- amorphous-phase InGaZnO4, O atom (bonded to 2 In, 1 Ga and 1 Zn; 3.03 Å from the defect) at interstitial H (charge -1; as a hydroxyl; nearest metals Ga at 2.2 Å, Zn at 2.3 Å, Ga at 2.7 Å, Ga at 2.7 Å and In at 3.0 Å): r²SCAN (remark: not checked against measurements; a learned potential made the glass; metals trap two of the electrons, and in HSE06 such forms are almost never as stable as charge +1; without the cell's charged background, about 0.2 eV higher per unit of positive charge; with the core hole its sign may differ) ΔEB(O 1s, initial state) with respect to the pristine-film O average 0.21 eV, initial-state chemical shift of the O 1s XPS binding energy from the same atom's defect-free value 0.15 eV